Computed values

1. FeZrF7 [C2/c]: r2SCAN+U+rVV10 formation energy -3.4 eV/atom
2. SnSF₂ [No. 119]: r2SCAN+rVV10 formation energy -1.8 eV/atom
3. Fe₃Ti₂N₃ [No. 139]: DFT (r2SCAN) formation energy -0.9 eV/atom
4. NbCo₂As₃ [No. 12]: r2SCAN+rVV10 formation energy -0.3 eV/atom
5. Mg3SbN [P-3m1]: DFT (r2SCAN) formation energy -0.7 eV/atom
6. Cs5Au6 [P4/mmm]: DFT (r2SCAN) formation energy -0.3 eV/atom
7. TaVSbTe₆ [No. 3]: r2SCAN+rVV10 formation energy -0.3 eV/atom
8. ZrAsF [No. 7]: r2SCAN+rVV10 formation energy -2.3 eV/atom
9. Cu₃Si₄CO₁₂F₂ [No. 2]: r2SCAN+U+rVV10 formation energy -2.3 eV/atom
10. CoFeF6 [P-1]: r2SCAN+U formation energy -2.4 eV/atom
11. FeTa₃O₆F₆ [No. 160]: r2SCAN+U+rVV10 formation energy -3.0 eV/atom
12. MoGe [No. 123], without spin polarization: r2SCAN+rVV10 formation energy -0.1 eV/atom